First-principles data

formula & system & theory & m$_{h}$* (harmonic average over directions) [m_0] & strain energy E$_{s}$ [meV atom⁻¹] & uniaxial stress as force per unit width (positive for tension) [N/m] \\
\hline
MoTe$_{2}$ & sheet, +1.6% in-plane uniaxial strain perpendicular to the shortest lattice vector & LDA & 0.637 & 2.444 & 1.360 \\